With r²SCAN, we obtain for Co3Ru (space group I4/mmm) an interband part of Im ε(ω) at a photon energy of 0.5 eV of 69, an interband part of Im ε(ω) at a photon energy of 0.75 eV of 49, an interband part of Im ε(ω) at a photon energy of 1 eV of 42, an interband part of Im ε(ω) at a photon energy of 1.25 eV of 35, an interband part of Im ε(ω) at a photon energy of 1.5 eV of 32 and an interband part of Im ε(ω) at a photon energy of 2 eV of 31.

Calculations on NbS2ICl (space group P-1) with r2SCAN+rVV10 yield an electron effective mass m* of 1.30 m_0.

Calculations on CaSc2S4 (calcium scandium sulfide) (space group Fd-3m) with r²SCAN yield an E(VB) − E(VB−1) of 0.00 eV.

Calculations on the Ce-Pd-Sn compound CePdSn (space group P-62m) with r²SCAN yield a calculated band gap of 0.00 eV.